First-principles data

Calculations on monoclinic Al2In2PAs3 (C2/m) with DFT (r2SCAN) yield a density of electronic states g(E) within roughly 0.2 eV on either side of the Fermi level of 0.407 states/eV per atom.
Calculations on cubic Mg2NiCu (Fm-3m) with DFT (r2SCAN) yield a density of electronic states g(E) within roughly 0.2 eV on either side of the Fermi level of 0.413 states/eV per atom, an average Fermi velocity of 8.023 10⁵ m/s, a free-carrier plasma energy averaged over all directions of 7.226 eV and a direction-averaged ρλ of 8.038 10⁻¹⁶ Ω m².
Calculations on IrAl2 (P-62m) with LAK yield a density of electronic states g(E) within roughly 0.2 eV on either side of the Fermi level of 0.215 states/eV per atom.
Calculations on YNbGe (P4/nmm) with HISS yield a density of electronic states g(E) within roughly 0.2 eV on either side of the Fermi level of 0.867 states/eV per atom.
Calculations on tetragonal Y4ZnGe3 (P4/mmm) with rSCAN yield a density of electronic states g(E) within roughly 0.2 eV on either side of the Fermi level of 0.684 states/eV per atom.
Calculations on trigonal InLaPt2Al2 (P-3m1) with hybrid DFT (HSE06) yield a density of electronic states g(E) within roughly 0.2 eV on either side of the Fermi level of 0.441 states/eV per atom, a Voigt–Reuss–Hill shear modulus of 40.83 GPa, a VRH Young's modulus of 108.8 GPa, a single-crystal elastic constant C11 of 200.6 GPa, a single-crystal elastic constant C12 of 103.1 GPa and a single-crystal elastic constant C13 of 70.57 GPa.
Calculations on ZrTiSi2 (Amm2) with r²SCAN+rVV10 yield a density of electronic states g(E) within roughly 0.2 eV on either side of the Fermi level of 0.307 states/eV per atom, an average Fermi velocity of 3.957 10⁵ m/s and a structural energy difference relative to the Pmn21 form of 23.35 meV per atom.
Calculations on tetragonal MgAgAs (P4/nmm) (on the lattice of MgAgSb) with r²SCAN+rVV10 yield a density of electronic states g(E) within roughly 0.2 eV on either side of the Fermi level of 0.066 states/eV per atom.
Calculations on YScCS (P-3m1) with AM05 yield a density of electronic states g(E) within roughly 0.2 eV on either side of the Fermi level of 0.079 states/eV per atom.
Calculations on orthorhombic Sc2ZnSb (Amm2) (on the lattice of Y2ZnSb) with DFT (r2SCAN) yield a density of electronic states g(E) within roughly 0.2 eV on either side of the Fermi level of 0.797 states/eV per atom, an average Fermi velocity of 3.058 10⁵ m/s, a free-carrier plasma energy averaged over all directions of 2.891 eV and a direction-averaged ρλ of 19.87 10⁻¹⁶ Ω m².
With r²SCAN+rVV10, we obtain for Au5Ag (P4/mmm) (on the lattice of Au5Cu) a density of electronic states g(E) within roughly 0.2 eV on either side of the Fermi level of 0.254 states/eV per atom.
Calculations on orthorhombic MgY2Co2 (Immm) (at 1.5 GPa) with r²SCAN+SOC yield a density of electronic states g(E) within roughly 0.2 eV on either side of the Fermi level of 0.500 states/eV per atom.